First-principles data

Cu1 Ga1 Mo2 (Pmmm, no. 47) by DFT (LDA) -> near-Fermi-level density of states (DOS, window half-width ≈ 0.2 eV) 0.553 states/eV per atom, mean Fermi speed 5.266 10⁵ m/s
Cu1 Zn2 (P4/nmm, no. 129), -3.6% equibiaxial strain in (001), other strain components zero by MGGAC -> near-Fermi-level density of states (DOS, window half-width ≈ 0.2 eV) 0.200 states/eV per atom